Formula	Symmetry	Method	Remark	Energy of mixing from TiC and NbC in the Fm-3m structure [meV/atom]
Ti₃NbC₄	Pm-3m	PBE	doubtful: it includes the strain energy of another functional's geometry	-30.79